Simulation summary

[RPBE] interstitial-site O at the 22° asymmetric boundary joining (10 -9 -1 7) and (5 -11 6 7) grain surfaces in Ru (hcp), site ranked 55 of 136 from the most stable by a learned potential, 0.84 solute atoms per nm² (remark: not checked against measurements): segregation energy from its most stable site in bulk Ru (negative if bound) = -1.41 eV